Crystal; Space group; Functional; Remark; Result
sodium superoxide; Pnnm; DFT-HSE06; -; calculated smallest valence-to-conduction band separation at the same k-point 2.66 eV
RbNaHo2O4; P-6m2; DFT-r2SCAN; 4f levels left out; calculated smallest valence-to-conduction band separation at the same k-point 4.57 eV
Ti3O4; P-1; r2SCAN+U; -; calculated smallest valence-to-conduction band separation at the same k-point 0.68 eV
B5C2N5; Cm; DFT-HSE06; -; calculated smallest valence-to-conduction band separation at the same k-point 2.65 eV
LaB3O6; C2/c; DFT-HSE06; -; "calculated smallest valence-to-conduction band separation at the same k-point 7.41 eV; calculated SOC-corrected band gap 7.42 eV"
Na2Si2O5; Pbcm; DFT-HSE06; -; calculated smallest valence-to-conduction band separation at the same k-point 6.42 eV
calcium magnesium orthosilicate olivine; -; DFT-HSE06; -; calculated smallest valence-to-conduction band separation at the same k-point 6.55 eV
Ag3BS3; R3c; DFT-HSE06; -; "calculated smallest valence-to-conduction band separation at the same k-point 1.59 eV; calculated SOC-corrected band gap 1.59 eV"
CsLiCa2Re2O10; Cmcm; DFT-HSE06; -; calculated smallest valence-to-conduction band separation at the same k-point 3.21 eV
lead metaniobate; C2/c; DFT-HSE06; -; "calculated smallest valence-to-conduction band separation at the same k-point 3.96 eV; calculated SOC-corrected band gap 3.90 eV"
GaSnTaO6; Pbcn; DFT-HSE06; -; "calculated smallest valence-to-conduction band separation at the same k-point 5.07 eV; volumetric mass density 7.80 g cm⁻³; E_hull (compound itself excluded from the hull) 28 meV per atom"
LuZn(PO4)(SO4); I-4m2; DFT-HSE06; -; calculated smallest valence-to-conduction band separation at the same k-point 6.01 eV